First-principles data

We ran scalar-relativistic ωB97M-V on a pair of neutral C and Te atoms in vacuum (lowest electronic state found, relative to the separated-atom limit) (remark: not checked against measurements) and found that its interatomic potential at 0.15 Å is 10230.6 eV, its interatomic potential at 0.2 Å is 5965.6 eV, its interatomic potential at 0.25 Å is 3712.4 eV, its interatomic potential at 0.3 Å is 2441.1 eV, its interatomic potential at 0.35 Å is 1693.4 eV and its interatomic potential at 0.4 Å is 1226.6 eV. When a C atom (bonded to 3 H and Si; one of 3 alike) of intact adsorbed SiMe3(OMe) on clean RuAl(110) (surface coverage 1.00 nm⁻²) is calculated with r2SCAN on r2SCAN+rVV10 geometries (remark: at best metastable, as a reacted form is lower), the net Bader charge of the carbon atom in the ground state is -0.74 e and the spread of initial-state C 1s binding-energy shifts over like sites (maximum minus minimum) is 0.34 eV. We ran transition-state theory on HSE06-D3(BJ)//r2SCAN+rVV10 with a CCSD(T) cluster correction on the etch step (*O)SiF3 + HF(g) → *OH + SiF4(g) (HF breaking the last Si-O back bond; once the site has reacted with 1 HF) on amorphous SiO2 with 4.1 F per nm² (at the Si that starts bonded to F at 1.56, F at 1.57, F at 1.57 and O at 1.61 Å, whose 1.61 Å bond breaks, 1.45 nm² cell) (remark: r2SCAN+rVV10 missed its lab check on barriers; one patch of a glass that a learned potential made; one site of one small amorphous model; the surface is metastable, as it has a lower form) and found that its log₁₀ of the barrier-crossing rate (s⁻¹ per free site) from the gas phase at 25 °C and 1 Torr is -14.5, its log₁₀ of the barrier-crossing rate (s⁻¹ per free site) from the gas phase at 250 °C and 1 Torr is -7.3, its log₁₀ of the barrier-crossing rate (s⁻¹ per free site) from the gas phase at 600 °C and 1 Torr is -3.3, its log10 of the rate constant in s⁻¹ for passage from the adsorbed state through the TS at 25 °C is -8.2 and its log10 of the rate constant in s⁻¹ for passage from the adsorbed state through the TS at 250 °C is 0.1. We ran r2SCAN+rVV10 on a free-standing (011) slab of monoclinic (P21/c) HfO<sub>2</sub> with 5 cation layers (bare surfaces) (remark: not checked against measurements) and found that its avg. bond length (cation layer no. 1 from the higher-vacuum-level surface) is 2.050 Å, its avg. bond length (cation layer no. 2 from the higher-vacuum-level surface) is 2.100 Å, its avg. bond length (cation layer no. 3 from the higher-vacuum-level surface) is 2.123 Å, its avg. bond length (cation layer no. 4 from the higher-vacuum-level surface) is 2.119 Å and its avg. bond length (cation layer no. 5 from the higher-vacuum-level surface) is 2.062 Å. When the reaction N-SiCl3* + N2H4 → N-SiCl2(NHNH2)* + HCl (co-reactant's ligand exchange; following N-H* + SiCl4 → N-SiCl3* + HCl; the grafted Si is bonded to one NH of the surface) on (0001) surface of β-Si<sub>3</sub>N<sub>4</sub> covered by 6.0 NH<sub>2</sub> and 6.0 NH per nm² (slab model with a 1.50 nm² lateral cell) is calculated with ωB97M-V//r2SCAN+rVV10 with a CCSD(T) cluster correction (remark: r2SCAN+rVV10 missed its lab check on barriers), the E<sub>a</sub> from the adsorbed state is 0.77 eV and the E<sub>TS</sub> − E(separated reactants) is 0.17 eV. When TiNCl on N/Ti-terminated TiN(100) is calculated with r2SCAN+rVV10//rev-vdW-DF2 (remark: the same calculation in rev-vdW-DF2 missed its lab check), the E<sub>form</sub> using solid Ti and HCl, NH<sub>3</sub> and H<sub>2</sub> gases as references is -2.05 eV. We ran ωB97M-V//ωB97X-D3(BJ) on gaseous Ru(dmae)2⁺ (doublet, cation of: bis(2-dimethylaminoethoxo)ruthenium) (remark: a ground state's spin is unsure) and found that its electronic energy difference E(quartet) − E(doublet) is 0.09 eV. When a C atom (bonded to 3 H and N; one of 8 alike) of intact adsorbed Ti(NMe2)4 on bare Ir(111) (coverage 0.98 per nm²) is calculated with r2SCAN ΔSCF on r2SCAN+rVV10 geometries (remark: its lab check passed, but had no case like this), the carbon 1s electron binding energy below the Fermi level after calibration against a single experimental peak is 285.22 eV. When the gas-phase reaction AsH2(NMe2) → AsH2 + NMe2 is calculated with r2SCAN-D4//PBE0-D3(BJ) (remark: not checked against measurements), the BDE at 298 K is 200.7 kJ/mol. When a C atom (in C4H9S; bonded to 2 H, C and S) of reacted BuSH (split into C4H9S (on Mo) and H (on Mo)) on bare (110)-oriented molybdenum surface (surface coverage 0.89 nm⁻²) is calculated with PBEsol ΔSCF on r2SCAN+rVV10 geometries (remark: its lab check passed, but had no case like this; other products may be lower), the carbon 1s electron binding energy below the Fermi level after calibration against a single experimental peak is 284.83 eV. We ran RPBE on the iridium adatom on a (010)-oriented, Ir/Si-terminated surface of MnP-structure IrSi (ideal bulk termination) (remark: not checked against measurements; the perfect crystal would probably distort at 0 K; this ideal face wouldn't be stable in equilibrium; the crystal distorts easily, so it may depend on the cell; may not be converged with the cell's size) and found that its effective formation energy at 300 °C relative to the stoichiometric bulk crystal is -0.01 eV. We ran RPBE//rev-vdW-DF2 on RuO(CH<sub>2</sub>CHCH<sub>2</sub>)* on Ru(0001) (remark: the same calculation in rev-vdW-DF2 missed its lab check) and found that its E<sub>form</sub> using solid Ru and CH<sub>4</sub>, H<sub>2</sub>O and H<sub>2</sub> gases as references is 4.20 eV.